DFT results

We ran LAK on r²SCAN geometries on an In atom (neighbours O at 2.11, 2.18, 2.21, 2.21, 2.22 and 2.53 Å; nearest metal Zn at 2.91 Å; 3.64 Å from the defect) at an O vacancy holding one H (charge 0; as H on metal; the missing O was bonded to 2 In and 2 Zn; nearest metals In at 1.9 Å, In at 2.2 Å, Zn at 2.3 Å, Zn at 2.5 Å and In at 3.5 Å) in amorphous multicomponent oxide with In, Ga and Zn cations in a mole ratio of 1:1:4 (remark: a learned potential made the glass; it may ionize in a larger cell; this form is never the stable one in HSE06) and found that its site-projected s spin magnetisation (PAW sphere) is 0.001 electrons, its p-electron spin moment of the atom within its PAW sphere is 0.001 electrons and its d-projected spin population within the atomic PAW sphere is 0.000 electrons.
When an O atom (neighbours Ga at 1.80 Å (which has 4 O), Ga at 1.84 Å (3 O), In at 2.21 Å (6 O); 2.9 Å from the defect) at an O vacancy (charge +1; the missing O was bonded to 1 In, 1 Ga and 2 Zn; nearest metals Ga at 1.9 Å, Zn at 2.2 Å, Zn at 2.2 Å, In at 2.9 Å and Ga at 3.2 Å) in amorphous multicomponent oxide with In, Ga and Zn cations in a mole ratio of 4:2:3 is calculated with HSE06 on r²SCAN geometries (remark: a learned potential made the glass; this form is never the stable one in HSE06), the site-projected s spin magnetisation (PAW sphere) is 0.004 electrons and the p-electron spin moment of the atom within its PAW sphere is 0.039 electrons.
We ran HSE06 on r²SCAN geometries on an In atom (neighbours O at 2.04, 2.06, 2.20, 2.25, 2.43 and 2.45 Å; nearest metal Zn at 2.94 Å; 5.48 Å from the defect) at an O vacancy holding one H (charge 0; as H on metal; the missing O was bonded to 3 In and 1 Ga; nearest metals In at 1.8 Å, In at 1.9 Å, In at 2.5 Å, In at 3.3 Å and In at 3.4 Å) in amorphous multicomponent oxide with In, Ga and Zn cations in a mole ratio of 4:1:1 (remark: a learned potential made the glass; it may ionize in a larger cell; this form is never the stable one in HSE06) and found that its site-projected s spin magnetisation (PAW sphere) is 0.002 electrons, its p-electron spin moment of the atom within its PAW sphere is 0.001 electrons and its d-projected spin population within the atomic PAW sphere is 0.001 electrons.
We ran LAK on r²SCAN geometries on an In atom (neighbours O at 2.09, 2.15, 2.21 and 2.32 Å; nearest metal Ga at 3.00 Å; 2.01 Å from the defect) with the most spin in its sphere at an O vacancy (charge +1; the missing O was bonded to 2 In and 1 Ga; nearest metals In at 2.0 Å, In at 2.2 Å, Ga at 2.8 Å, Zn at 3.8 Å and Zn at 4.0 Å) in amorphous InGaZnO4 of low density (5.53 g/cm³) (remark: a learned potential made the glass; this form is never the stable one in HSE06) and found that its site-projected s spin magnetisation (PAW sphere) is 0.122 electrons, its p-electron spin moment of the atom within its PAW sphere is 0.082 electrons and its d-projected spin population within the atomic PAW sphere is 0.003 electrons.
When a Ga atom (neighbours O at 1.84, 1.84, 1.87 and 1.88 Å; nearest metal Ga at 3.02 Å; 2.66 Å from the defect) at interstitial H (charge 0; as H on metal; nearest metals Zn at 1.8 Å, Zn at 2.3 Å, Zn at 2.4 Å, Ga at 2.7 Å and Ga at 2.8 Å) in amorphous gallium-zinc oxide (1:2 Ga:Zn) is calculated with LAK on r²SCAN geometries (remark: a learned potential made the glass; the structure isn't a minimum in HSE06; this form is never the stable one in HSE06), the site-projected s spin magnetisation (PAW sphere) is -0.003 electrons, the p-electron spin moment of the atom within its PAW sphere is -0.005 electrons and the d-projected spin population within the atomic PAW sphere is 0.000 electrons.
When an O atom (neighbours Zn at 1.90 Å (which has 4 O), Zn at 1.92 Å (3 O), Zn at 2.13 Å (5 O), Zn at 2.16 Å (5 O); 3.42 Å from the defect) at an O vacancy (charge +1; the missing O was bonded to 1 In and 3 Zn; nearest metals Zn at 1.8 Å, Zn at 2.0 Å, Zn at 2.4 Å, In at 2.6 Å and Zn at 3.1 Å) in amorphous In-Zn oxide (In:Zn = 1:3) is calculated with DFT-r2SCAN (remark: a learned potential made the glass; it may ionize in a larger cell; this form is never the stable one in HSE06), the site-projected s spin magnetisation (PAW sphere) is 0.002 electrons and the p-electron spin moment of the atom within its PAW sphere is 0.034 electrons.
We ran DFT-r2SCAN on an O atom (neighbours Zn at 2.02 Å (which has 4 O), Zn at 2.03 Å (4 O), In at 2.21 Å (6 O), In at 2.31 Å (5 O); 3.19 Å from the defect) at an O vacancy (charge +1; the missing O was bonded to 2 In and 2 Zn; nearest metals In at 2.0 Å, Zn at 2.0 Å, In at 2.5 Å, Zn at 2.7 Å and Zn at 3.1 Å) in amorphous In-Ga-Zn oxide (In:Ga:Zn = 5:1:6) (remark: a learned potential made the glass; it may ionize in a larger cell; this form is never the stable one in HSE06) and found that its site-projected s spin magnetisation (PAW sphere) is 0.006 electrons and its p-electron spin moment of the atom within its PAW sphere is 0.030 electrons.
When an O atom (neighbours Ga at 1.81 Å (which has 4 O), Ga at 1.87 Å (5 O), Ga at 2.01 Å (5 O); 2.74 Å from the defect) at an O vacancy holding one H (charge 0; as H on metal; the missing O was bonded to 2 Ga; nearest metals Ga at 1.2 Å, Ga at 2.2 Å, Ga at 3.2 Å, Ga at 3.5 Å and Ga at 3.5 Å) in Ga2O3 with an amorphous structure is calculated with LAK on r²SCAN geometries (remark: a learned potential made the glass; this form is never the stable one in HSE06), the site-projected s spin magnetisation (PAW sphere) is 0.004 electrons and the p-electron spin moment of the atom within its PAW sphere is 0.033 electrons.
When an O atom (neighbours Ga at 1.87 Å (which has 4 O), Ga at 1.88 Å (4 O), Ga at 1.89 Å (4 O); 2.96 Å from the defect) at an O vacancy holding one H (charge 0; as H on metal; the missing O was bonded to 2 Ga and 1 Zn; nearest metals Ga at 1.8 Å, Zn at 2.0 Å, Ga at 2.2 Å, Ga at 2.6 Å and Ga at 2.8 Å) in amorphous gallium-zinc oxide (5:1 Ga:Zn) is calculated with HSE06 on r²SCAN geometries (remark: a learned potential made the glass; this form is never the stable one in HSE06), the site-projected s spin magnetisation (PAW sphere) is 0.011 electrons and the p-electron spin moment of the atom within its PAW sphere is 0.032 electrons.
When an O atom (neighbours Ga at 2.04 Å (which has 5 O), In at 2.16 Å (4 O), In at 2.17 Å (7 O), In at 2.32 Å (6 O); 2.62 Å from the defect) at an O vacancy (charge +1; the missing O was bonded to 3 In and 1 Zn; nearest metals In at 1.9 Å, Zn at 2.2 Å, In at 2.3 Å, In at 2.4 Å and Ga at 3.3 Å) in amorphous In-Ga-Zn oxide (In:Ga:Zn = 2:1:1) is calculated with HSE06 on r²SCAN geometries (remark: a learned potential made the glass; this form is never the stable one in HSE06), the site-projected s spin magnetisation (PAW sphere) is 0.010 electrons and the p-electron spin moment of the atom within its PAW sphere is 0.093 electrons.
When an In atom (neighbours O at 2.04, 2.14, 2.22 and 2.23 Å; nearest metal Ga at 3.17 Å; 1.97 Å from the defect) with the most spin in its sphere at an O vacancy (charge +1; the missing O was bonded to 4 In; nearest metals In at 2.0 Å, In at 2.3 Å, In at 2.6 Å, In at 3.4 Å and In at 3.9 Å) in amorphous indium-gallium oxide (3:1 In:Ga) is calculated with HSE06 on r²SCAN geometries (remark: a learned potential made the glass; it may ionize in a larger cell; this form is never the stable one in HSE06), the site-projected s spin magnetisation (PAW sphere) is 0.077 electrons, the p-electron spin moment of the atom within its PAW sphere is 0.060 electrons and the d-projected spin population within the atomic PAW sphere is 0.010 electrons.
When an In atom (neighbours O at 2.09, 2.12, 2.16, 2.18, 2.19 and 2.21 Å; nearest metal Ga at 2.92 Å; 3.28 Å from the defect) at interstitial H (charge 0; as H on metal; nearest metals Zn at 1.8 Å, Ga at 2.2 Å, In at 3.2 Å, In at 3.3 Å and Ga at 3.3 Å) in amorphous multicomponent oxide with In, Ga and Zn cations in a mole ratio of 1:2:1 is calculated with HSE06 on r²SCAN geometries (remark: a learned potential made the glass; the structure isn't a minimum in HSE06; this form is never the stable one in HSE06), the site-projected s spin magnetisation (PAW sphere) is -0.001 electrons, the p-electron spin moment of the atom within its PAW sphere is -0.001 electrons and the d-projected spin population within the atomic PAW sphere is 0.000 electrons.